Relaxed structures from a DFT study of N on C's site at the C core of the 90° Shockley partial in SiC (F-43m)

They can include metastable forms and reference structures, such as a clean host or a free molecule. Learned potentials proposed many of the starting structures, and made any amorphous part.

The defect in the dipole's cell (C287NSi288, charge +1), relaxed in r2SCAN:
576
Lattice="15.0888 -15.1411 0.0158 16.9147 15.1411 -0.0209 0 0 12.3218" pbc="T T T"
Si 17.458 -12.285 0.012
C 12.053 -10.417 0.012
Si 13.837 -9.778 0.01
C 8.443 -7.881 0.018
C 13.824 -7.884 0.007
Si 15.609 -7.254 0.006
C 15.647 -5.363 0.005
C 20.931 -5.381 0.005
Si 22.698 -4.793 0.014
Si 6.601 -4.694 0.012
Si 17.433 -4.734 0.002
C 22.771 -2.906 0.037
C 27.831 -2.924 0.013
C 6.524 -2.803 0.006
C 17.542 -2.844 0
Si 2.873 -2.195 0.012
Si 14.034 -2.197 0.002
C 2.612 -0.308 0.034
C 14.295 -0.313 0.002
Si 0.809 0.322 0.006
Si 6.05 0.361 0.017
C 27.265 2.148 0.014
C 16.278 2.212 -0.003
Si 18.078 2.844 -0.007
Si 29.044 2.829 -0.003
Si 12.823 2.898 -0.001
C 18.153 4.734 0
C 23.549 4.681 0.03
C 12.866 4.766 0.004
Si 25.351 5.333 0.006
Si 14.63 5.376 0.001
Si 19.949 5.356 0.004
C 9.341 7.244 -0.005
C 14.636 7.255 0.004
C 19.966 7.253 0.002
Si 11.104 7.846 0.018
Si 16.402 7.886 -0.001
Si 21.756 7.889 0.007
C 11.081 9.725 0.047
C 16.362 9.774 -0.005
C 21.73 9.79 -0.003
Si 12.837 10.346 0.003
Si 18.129 10.409 -0.007
C 18.027 12.298 -0.014
Si 14.471 12.907 -0.014
Si 10.914 0.501 0.137
Si 23.54 2.759 0.066
Si 24.52 -2.322 0.156
C 25.051 -0.538 0.629
Si 8.813 0.505 1.166
C 26.578 -0.521 1.329
C 9.411 -2.731 1.449
C 13.052 -12.937 1.549
C 14.738 -10.406 1.55
C 20.032 -10.364 1.53
Si 16.507 -9.771 1.548
C 11.131 -7.886 1.548
C 16.493 -7.884 1.545
C 21.781 -7.875 1.536
Si 12.931 -7.253 1.548
Si 18.262 -7.251 1.543
Si 23.55 -7.295 1.548
C 12.968 -5.352 1.547
C 18.295 -5.368 1.543
C 7.55 -5.297 1.548
Si 20.067 -4.754 1.544
Si 9.368 -4.66 1.508
Si 14.773 -4.729 1.546
C 20.155 -2.868 1.538
C 14.881 -2.836 1.547
Si 21.919 -2.264 1.55
Si 11.339 -2.151 1.526
Si 16.697 -2.203 1.538
C 22.171 -0.379 1.487
C 16.937 -0.317 1.525
Si 18.759 0.313 1.497
Si 30.174 0.313 1.514
C 3.26 2.23 1.534
C 13.647 2.221 1.54
C 18.96 2.2 1.528
C 8.448 2.32 1.465
Si 15.425 2.85 1.54
Si 20.792 2.807 1.533
Si 4.983 2.904 1.516
Si 10.199 2.946 1.524
C 15.495 4.737 1.541
C 20.846 4.71 1.543
C 26.243 4.665 1.541
C 10.219 4.797 1.537
Si 6.698 5.403 1.506
Si 11.989 5.379 1.543
Si 17.275 5.368 1.54
C 17.29 7.259 1.54
C 22.667 7.252 1.55
Si 13.751 7.868 1.546
Si 19.072 7.891 1.54
C 13.715 9.747 1.547
C 19.04 9.787 1.536
Si 15.467 10.392 1.536
Si 20.821 10.431 1.536
C 15.366 12.279 1.524
Si 17.109 12.93 1.525
C 16.883 14.82 1.52
Si 14.816 -12.295 1.552
Si 11.132 -9.802 1.553
Si 7.545 -7.229 1.56
C 23.554 -5.428 1.555
Si 25.298 -4.86 1.613
C 3.823 -2.813 1.556
Si 26.982 -2.33 1.551
Si 5.609 -2.144 1.569
C 5.335 -0.256 1.614
C 11.756 -0.298 1.589
Si 3.48 0.344 1.565
Si 13.5 0.329 1.558
Si 26.269 2.731 1.555
Si 22.653 5.331 1.568
C 11.989 7.247 1.554
N 25.282 -3.013 1.685
C 24.384 2.102 1.656
Si 23.913 0.241 1.868
C 9.092 -0.276 2.893
Si 8.602 -2.103 3.021
C 29.273 -0.338 3.012
Si 21.336 0.273 3.017
Si 27.406 0.27 2.977
Si 7.577 2.947 3.014
C 7.58 4.804 3.041
C 15.714 -12.926 3.09
Si 17.465 -12.286 3.093
C 12.05 -10.422 3.09
C 17.396 -10.402 3.087
Si 13.835 -9.781 3.089
Si 19.15 -9.761 3.081
C 8.443 -7.884 3.097
C 13.824 -7.887 3.086
C 19.134 -7.887 3.082
Si 15.609 -7.256 3.085
Si 20.896 -7.275 3.08
Si 10.238 -7.229 3.085
C 15.648 -5.365 3.084
C 20.909 -5.414 3.082
C 10.258 -5.302 3.071
Si 22.671 -4.851 3.093
Si 12.082 -4.703 3.087
Si 17.432 -4.735 3.082
Si 6.653 -4.636 3.094
C 22.699 -3.02 3.072
C 27.827 -2.908 3.093
C 12.166 -2.804 3.096
C 17.539 -2.847 3.079
C 6.645 -2.669 3.092
Si 2.866 -2.198 3.089
Si 14.025 -2.19 3.09
Si 19.325 -2.222 3.075
C 2.621 -0.307 3.088
C 14.297 -0.306 3.111
C 19.548 -0.335 3.055
Si 0.822 0.323 3.072
Si 10.864 0.347 3.091
Si 16.104 0.324 3.085
C 11.015 2.239 3.059
C 16.285 2.212 3.077
C 21.658 2.157 3.096
C 27.242 2.162 3.067
C 5.822 2.353 3.068
Si 18.086 2.842 3.073
Si 29.035 2.822 3.063
Si 12.789 2.854 3.075
C 12.846 4.737 3.082
C 18.159 4.735 3.078
C 23.546 4.68 3.129
Si 25.352 5.33 3.088
Si 9.342 5.398 3.072
Si 14.619 5.361 3.081
Si 19.956 5.359 3.083
C 14.629 7.244 3.084
C 9.339 7.257 3.08
C 19.977 7.264 3.08
Si 11.105 7.847 3.096
Si 16.398 7.881 3.08
Si 21.772 7.906 3.086
C 11.086 9.72 3.116
C 16.359 9.77 3.077
C 21.762 9.829 3.076
Si 12.835 10.352 3.091
Si 18.125 10.406 3.074
C 18.022 12.295 3.065
Si 14.462 12.917 3.052
Si 6.013 0.501 3.216
Si 23.531 2.76 3.186
Si 24.343 -2.331 3.293
C 23.853 -0.505 3.726
Si 8.105 0.51 4.25
C 22.31 -0.504 4.397
C 8.437 2.322 4.549
C 13.037 -12.939 4.624
Si 14.809 -12.3 4.629
C 14.734 -10.41 4.629
C 20.029 -10.363 4.63
Si 11.151 -9.779 4.631
Si 16.504 -9.774 4.628
C 11.141 -7.872 4.624
C 16.49 -7.887 4.626
C 21.778 -7.88 4.62
Si 18.259 -7.256 4.622
Si 23.545 -7.287 4.638
Si 7.544 -7.231 4.638
Si 12.937 -7.247 4.625
C 12.974 -5.351 4.622
C 18.291 -5.375 4.622
C 23.545 -5.428 4.643
C 7.55 -5.3 4.633
Si 20.062 -4.769 4.622
Si 9.365 -4.662 4.623
Si 14.777 -4.729 4.623
C 20.146 -2.894 4.614
C 3.805 -2.832 4.624
C 14.888 -2.84 4.623
C 9.403 -2.734 4.62
Si 21.911 -2.327 4.61
Si 26.966 -2.264 4.637
Si 16.7 -2.204 4.62
Si 5.574 -2.145 4.629
C 26.735 -0.379 4.555
C 16.941 -0.318 4.62
Si 3.417 0.335 4.647
Si 13.436 0.34 4.647
Si 18.741 0.316 4.602
Si 30.154 0.311 4.574
C 3.253 2.229 4.623
C 13.636 2.223 4.62
C 18.949 2.205 4.616
Si 15.422 2.847 4.616
Si 20.774 2.821 4.621
Si 26.34 2.811 4.641
Si 4.978 2.909 4.62
Si 10.193 2.901 4.597
C 15.493 4.735 4.62
C 20.84 4.72 4.627
C 26.28 4.712 4.624
C 10.215 4.769 4.607
Si 22.647 5.342 4.65
Si 6.698 5.398 4.593
Si 11.982 5.372 4.623
Si 17.274 5.365 4.619
C 11.984 7.244 4.633
C 17.289 7.256 4.62
C 22.665 7.259 4.631
Si 13.749 7.866 4.625
Si 19.07 7.886 4.62
C 13.714 9.742 4.625
C 19.036 9.78 4.614
Si 15.463 10.395 4.614
Si 20.815 10.422 4.614
C 15.36 12.286 4.599
Si 17.107 12.932 4.601
C 16.885 14.824 4.585
Si 25.298 -4.831 4.683
C 25.285 -2.974 4.718
Si 11.296 -2.153 4.651
C 5.161 -0.282 4.682
C 11.576 -0.268 4.694
C 24.557 2.142 4.742
Si 24.994 0.269 4.959
C 7.824 -0.283 5.961
Si 8.319 -2.137 6.093
C 19.639 -0.339 6.1
C 29.36 -0.339 6.129
Si 21.513 0.262 6.051
Si 27.571 0.269 6.089
C 21.691 2.157 6.137
C 5.873 2.256 6.145
Si 7.587 2.933 6.102
C 7.578 4.79 6.127
Si 9.343 5.385 6.147
C 18.025 12.298 6.145
Si 14.471 12.909 6.145
C 15.707 -12.927 6.172
Si 17.458 -12.285 6.173
C 12.054 -10.414 6.173
C 17.394 -10.398 6.169
Si 13.838 -9.777 6.171
Si 19.147 -9.744 6.163
C 8.444 -7.881 6.179
C 13.825 -7.882 6.168
C 19.137 -7.87 6.163
Si 15.609 -7.254 6.167
Si 20.905 -7.257 6.161
Si 10.242 -7.239 6.165
C 15.648 -5.363 6.165
C 20.929 -5.382 6.165
C 10.273 -5.327 6.151
Si 22.699 -4.79 6.184
Si 6.601 -4.694 6.173
Si 12.092 -4.714 6.162
Si 17.434 -4.734 6.163
C 22.758 -2.901 6.18
C 27.843 -2.917 6.167
C 6.523 -2.803 6.167
C 12.197 -2.822 6.161
C 17.545 -2.845 6.159
Si 2.872 -2.195 6.172
Si 14.035 -2.196 6.163
Si 19.341 -2.221 6.151
C 2.612 -0.309 6.194
C 14.295 -0.312 6.163
Si 0.809 0.322 6.167
Si 16.093 0.323 6.151
Si 6.049 0.361 6.178
C 16.278 2.212 6.158
C 27.267 2.159 6.169
C 11.07 2.348 6.152
Si 18.079 2.843 6.155
Si 23.543 2.759 6.228
Si 29.045 2.833 6.157
Si 12.823 2.9 6.159
C 18.153 4.734 6.161
C 23.55 4.682 6.191
C 12.865 4.768 6.163
Si 25.352 5.334 6.168
Si 14.629 5.377 6.162
Si 19.95 5.356 6.166
C 9.34 7.242 6.156
C 14.635 7.257 6.165
C 19.966 7.253 6.163
Si 11.102 7.851 6.178
Si 16.401 7.888 6.16
Si 21.756 7.888 6.168
C 11.08 9.718 6.203
C 16.361 9.775 6.156
C 21.73 9.79 6.158
Si 12.828 10.354 6.165
Si 18.127 10.409 6.153
Si 24.522 -2.318 6.331
Si 10.914 0.501 6.298
C 25.058 -0.5 6.767
Si 8.813 0.505 7.327
C 26.59 -0.493 7.481
C 9.41 -2.731 7.609
C 8.448 2.319 7.626
C 13.051 -12.935 7.71
Si 14.814 -12.294 7.713
C 14.738 -10.406 7.711
C 20.03 -10.368 7.691
Si 11.132 -9.802 7.714
Si 16.506 -9.771 7.709
C 11.131 -7.886 7.709
C 16.492 -7.885 7.706
C 21.776 -7.883 7.698
Si 12.931 -7.252 7.709
Si 18.261 -7.252 7.704
Si 23.545 -7.297 7.709
Si 7.545 -7.23 7.721
C 12.969 -5.351 7.708
C 18.294 -5.369 7.703
C 23.543 -5.447 7.718
C 7.55 -5.297 7.709
Si 20.066 -4.755 7.705
Si 9.368 -4.66 7.669
Si 14.774 -4.729 7.707
C 20.155 -2.87 7.699
C 3.821 -2.813 7.717
C 14.883 -2.836 7.708
Si 21.925 -2.272 7.713
Si 26.967 -2.327 7.716
Si 11.339 -2.151 7.687
Si 16.7 -2.204 7.699
Si 5.609 -2.144 7.729
C 22.175 -0.383 7.651
C 11.757 -0.298 7.749
C 16.939 -0.318 7.686
Si 3.479 0.343 7.726
Si 13.5 0.33 7.719
Si 18.762 0.311 7.658
Si 30.174 0.314 7.676
C 3.259 2.228 7.695
C 13.647 2.222 7.7
C 18.961 2.199 7.688
Si 26.269 2.731 7.717
Si 20.794 2.806 7.695
Si 4.981 2.902 7.678
Si 10.199 2.946 7.684
Si 15.424 2.85 7.7
C 15.495 4.738 7.702
C 20.847 4.709 7.704
C 26.244 4.667 7.702
C 10.219 4.796 7.698
Si 22.654 5.33 7.73
Si 6.695 5.399 7.668
Si 11.988 5.38 7.703
Si 17.274 5.368 7.701
C 11.987 7.246 7.715
C 17.289 7.26 7.701
C 22.668 7.252 7.711
Si 13.748 7.872 7.706
Si 19.071 7.891 7.701
C 13.712 9.75 7.707
C 19.039 9.787 7.697
Si 15.463 10.395 7.697
Si 20.82 10.431 7.697
C 15.367 12.28 7.685
Si 17.108 12.931 7.685
C 16.884 14.821 7.682
Si 25.29 -4.841 7.783
C 5.334 -0.257 7.775
C 24.384 2.106 7.82
C 25.266 -2.996 7.873
Si 23.92 0.235 8.029
C 9.092 -0.276 9.054
Si 27.402 0.267 9.129
C 17.394 -10.403 9.248
Si 13.835 -9.781 9.249
Si 19.149 -9.762 9.242
C 13.824 -7.887 9.248
C 19.132 -7.889 9.243
Si 15.609 -7.256 9.246
Si 20.894 -7.277 9.239
Si 10.238 -7.23 9.246
C 15.648 -5.366 9.245
C 20.904 -5.418 9.245
C 10.258 -5.302 9.232
Si 22.667 -4.85 9.249
Si 12.082 -4.703 9.248
Si 17.433 -4.736 9.243
C 17.541 -2.848 9.241
Si 19.329 -2.223 9.238
Si 8.601 -2.103 9.182
C 2.62 -0.307 9.25
C 19.549 -0.336 9.217
C 29.274 -0.337 9.175
Si 0.821 0.323 9.233
Si 16.105 0.324 9.245
Si 21.339 0.269 9.179
C 11.014 2.239 9.22
C 16.285 2.212 9.238
C 27.242 2.162 9.231
C 5.821 2.351 9.229
Si 18.086 2.841 9.233
Si 29.033 2.821 9.224
Si 7.577 2.945 9.175
Si 12.789 2.855 9.236
C 12.845 4.738 9.243
C 18.159 4.735 9.238
C 7.579 4.801 9.202
Si 25.353 5.329 9.25
Si 9.341 5.396 9.233
Si 14.618 5.362 9.241
Si 19.956 5.359 9.243
C 14.628 7.245 9.244
C 9.338 7.252 9.241
C 19.976 7.264 9.241
Si 16.396 7.882 9.241
Si 21.772 7.906 9.246
C 16.358 9.77 9.237
C 21.762 9.829 9.237
Si 18.124 10.406 9.235
C 18.021 12.296 9.227
Si 14.465 12.918 9.217
C 15.713 -12.927 9.252
Si 17.464 -12.287 9.254
C 12.05 -10.422 9.251
C 8.443 -7.885 9.259
Si 6.653 -4.636 9.255
C 22.68 -3.023 9.25
C 27.847 -2.904 9.264
C 12.167 -2.804 9.256
C 6.645 -2.669 9.253
Si 2.865 -2.198 9.251
Si 14.026 -2.19 9.25
C 14.298 -0.306 9.271
Si 10.864 0.347 9.252
C 21.658 2.155 9.258
Si 23.53 2.758 9.348
C 23.547 4.679 9.292
Si 11.106 7.844 9.26
C 11.091 9.7 9.288
Si 12.828 10.356 9.253
Si 24.355 -2.349 9.427
Si 6.012 0.5 9.377
C 23.845 -0.52 9.894
Si 8.106 0.51 10.411
C 22.306 -0.504 10.566
C 26.729 -0.384 10.717
Si 30.151 0.31 10.734
C 8.437 2.321 10.71
C 16.884 14.823 10.748
C 13.036 -12.94 10.787
Si 14.809 -12.3 10.791
C 14.734 -10.41 10.791
C 20.029 -10.364 10.791
Si 11.15 -9.781 10.792
Si 16.504 -9.775 10.789
C 11.14 -7.874 10.785
C 16.489 -7.888 10.787
C 21.778 -7.881 10.781
Si 18.259 -7.256 10.783
Si 23.545 -7.289 10.795
Si 7.544 -7.231 10.799
Si 12.936 -7.248 10.786
C 12.973 -5.352 10.783
C 18.29 -5.376 10.785
C 23.545 -5.431 10.803
C 7.55 -5.301 10.794
Si 20.061 -4.768 10.782
Si 25.298 -4.834 10.836
Si 9.365 -4.662 10.784
Si 14.776 -4.729 10.784
C 20.144 -2.894 10.785
C 3.805 -2.832 10.785
C 14.888 -2.84 10.784
C 9.403 -2.734 10.78
Si 21.911 -2.328 10.77
Si 26.962 -2.272 10.788
Si 11.296 -2.153 10.811
Si 16.699 -2.204 10.781
Si 5.574 -2.145 10.79
C 5.161 -0.283 10.844
C 16.941 -0.318 10.781
Si 3.417 0.335 10.808
Si 13.436 0.34 10.807
Si 18.741 0.316 10.762
C 3.252 2.228 10.784
C 13.636 2.223 10.78
C 18.949 2.205 10.777
Si 15.422 2.846 10.777
Si 20.773 2.821 10.781
Si 26.339 2.806 10.803
Si 4.977 2.908 10.781
Si 10.193 2.9 10.758
C 15.493 4.735 10.781
C 20.839 4.72 10.788
C 26.279 4.708 10.786
C 10.215 4.768 10.769
Si 22.647 5.342 10.811
Si 6.697 5.397 10.753
Si 11.983 5.369 10.786
Si 17.274 5.365 10.779
C 11.986 7.24 10.798
C 17.289 7.256 10.78
C 22.664 7.259 10.792
Si 13.749 7.864 10.786
Si 19.07 7.886 10.781
C 13.715 9.741 10.787
C 19.036 9.78 10.775
Si 15.464 10.394 10.776
Si 20.815 10.422 10.775
C 15.362 12.285 10.766
Si 17.108 12.932 10.765
C 25.281 -2.98 10.911
C 11.576 -0.268 10.855
C 24.557 2.134 10.909
Si 24.985 0.256 11.112
C 7.825 -0.283 12.122
Si 21.508 0.264 12.207
Si 27.565 0.257 12.25
C 15.708 -12.927 12.333
C 17.395 -10.397 12.33
Si 19.148 -9.744 12.323
C 19.138 -7.869 12.324
Si 20.906 -7.257 12.32
Si 10.242 -7.239 12.326
C 10.273 -5.328 12.312
Si 12.091 -4.714 12.323
C 12.196 -2.823 12.322
Si 19.336 -2.219 12.312
Si 8.319 -2.137 12.254
C 19.635 -0.337 12.262
C 29.355 -0.343 12.292
Si 16.092 0.323 12.312
C 21.689 2.159 12.299
C 5.873 2.257 12.306
C 11.071 2.347 12.313
Si 7.587 2.933 12.263
C 7.579 4.791 12.288
Si 9.343 5.384 12.307
